Calculated properties

Cr3RbS5 in C2/m, no. 12 was studied in DFT-r2SCAN, where its calculated smallest direct gap equals 1.42 eV and its calculated E_g^SOC equals 1.34 eV.

Within DFT-HSE06, Li3AgSe2 in Ibam is found to have a calculated smallest direct gap of 3.15 eV.